DFT results

Q: What does BEEF-vdW, on RPBE's structures give for a CuGeAsS(0001) slab (No. 160)?
A: The BEEF-vdW-computed energy of adsorption for COOH is 0.15 eV, the BEEF-vdW adsorption energy difference (COOH minus HCOO) is 0.64 eV and the BEEF-vdW-computed energy of adsorption for HCOO is -0.48 eV.